First-principles data

When cubic Ta₃Os (No. 223) (uniaxially strained by -0.75% along [110]) is calculated with MACE-MPA-0 (machine-learned potential), the mean atomic volume is 16.8 Å^3/atom.
When a free-standing 2D crystal of Mo₂S₂SeTe (+1.6% in-plane biaxial strain) is calculated with GW (G₀W₀@r²SCAN), the calculated E_g^dir is 2.087 eV.
When orthorhombic Cd₃Be₂Se₄Te (No. 44) is calculated with DFT (PBEsol), the v_t (polycrystal) is 2.013 km/s and the θ_D^el is 233.0 K.
We ran DFT-LDA on tetragonal Hf₃Fe (No. 123) (remark: doubtful: it includes the strain energy of another functional's geometry) and found that its formation energy is -0.11 eV per atom.
When tetragonal NiAuAg₄ (No. 123) is calculated with r2SCAN meta-GGA, the mean atomic volume is 19.0 Å^3/atom.
When MnAl (Pm-3m) (spins parallel) is calculated with HISS, the net magnetization is 1.71 Bohr magnetons per atom.
We ran r2SCAN meta-GGA on Ta3Pb (I-42m) (-1.5% biaxial strain in the (110) plane) and found that its unit cell dimension a is 10.58 angstrom, its unit-cell edge length c is 5.615 angstrom, its density is 15.85 g/cc, its nearest-neighbor distance averaged over all atoms is 2.764 angstrom, its shortest center-to-vertex distance in the Ta coordination polyhedron is 2.655 angstrom and its first-shell Ta bond distance (max.) is 3.074 angstrom.
When orthorhombic La₂AlSi (No. 38) is calculated with optB88-vdW (remark: without LO-TO splitting), the highest-frequency Γ mode without LO–TO splitting is 312 1/cm.
When orthorhombic Mo₂W₂PdPt₇ (No. 25) (-0.75% equibiaxial strain in (001)) is calculated with EAM (force field), the mean atomic volume is 15.7 Å^3/atom.
We ran DFT-LDA on fcc elemental rhodium and found that its near-Fermi-level density of states (DOS, window half-width ≈ 0.2 eV) is 1.242 states/eV per atom and its average v_F is 6.385 10⁵ m/s.
We ran PET-OMat-S (machine-learned potential) on rhombohedral Nb₈CuNi₃Ga₁₂ (No. 166) (remark: without LO-TO splitting) and found that its highest-frequency Γ mode without LO–TO splitting is 335 1/cm.
When orthorhombic Mn₃Co₂PtNi₂ (No. 42) (+1.2% equibiaxial strain in (001)) is calculated with HSEsol (remark: doubtful: the run may have ended in a false, metastable or unconverged electronic or spin state), the near-Fermi-level density of states (DOS, window half-width ≈ 0.4 eV) is 0.338 states/eV per atom and the maximum local spin moment is 3.962 Bohr magnetons.
When monoclinic Sn₂HfS₄Se₂ (No. 12) is calculated with DFT-LDA (remark: doubtful: it includes the strain energy of another functional's geometry), the formation energy is -0.80 eV per atom.
We ran r2SCAN meta-GGA on orthorhombic YFeSi (No. 62) and found that its density is 5.810 g/cc, its nearest-neighbor distance averaged over all atoms is 2.502 angstrom, its unit cell dimension a is 6.913 angstrom, its unit-cell edge length b is 4.213 angstrom, its unit-cell edge length c is 6.785 angstrom and its average distance from the Y site to its 16 nearest neighbors is 3.113 angstrom.
When tetragonal Pu₃Sn (No. 99) is calculated with r2SCAN meta-GGA, the formation energy is -0.58 eV per atom.
When hexagonal NbW₄CrN₆ (No. 187) ((101̄0)-layered antiferromagnetic order) is calculated with DFT (PBEsol), the near-Fermi-level density of states (DOS, window half-width ≈ 0.4 eV) is 0.426 states/eV per atom and the maximum local spin moment is 2.460 Bohr magnetons.
When orthorhombic IrRhNiAg (No. 35) is calculated with PET-OMat-S (machine-learned potential) (remark: without LO-TO splitting), the highest-frequency Γ mode without LO–TO splitting is 257 1/cm.
We ran r2SCAN meta-GGA on tetragonal ZrTl₂ (No. 141) and found that its near-Fermi-level density of states (DOS, window half-width ≈ 0.4 eV) is 0.427 states/eV per atom.
When CrV2S4 (P-1) is calculated with BEEF-vdW, the net magnetization is 0.00 Bohr magnetons per atom.
We ran r2SCAN meta-GGA on monoclinic TiTaV₂C₄ (No. 12) and found that its near-Fermi-level density of states (DOS, window half-width ≈ 0.2 eV) is 0.441 states/eV per atom.
We ran HSE06 hybrid DFT on rhombohedral BeZn₆Se₇ (No. 160) and found that its bulk modulus B_0 is 64 GPa.
We ran DFT (PBEsol) on Sr4Ni3P (Pmm2) and found that its near-Fermi-level density of states (DOS, window half-width ≈ 0.2 eV) is 0.562 states/eV per atom, its shear modulus (VRH average) is 20.61 GPa, its VRH Young's modulus is 52.19 GPa, its Poisson's ratio (Hill) is 0.266, its longitudinal sound velocity v_l (polycrystalline) is 3.718 km/s and its v_t (polycrystal) is 2.100 km/s.
When PbTi2SnO6 (Amm2) is calculated with DD-r²SCANH, the calculated band-gap energy is 2.90 eV.
We ran SevenNet-0 (machine-learned potential) on orthorhombic Ni₅Au₃ (No. 65) and found that its formation energy is 0.11 eV per atom.